Calculated properties

Ni at the (11-21)[1-100] symmetric tilt grain boundary in hcp Ru, one solute atom per 0.84 nm² by r2SCAN (remark: not checked against measurements; the host has moments that may be an artifact) -> segregation energy to the free surface, referenced to a substitutional solute in bulk Ru, most favourable site on either fracture surface (negative favours segregation) -0.85 eV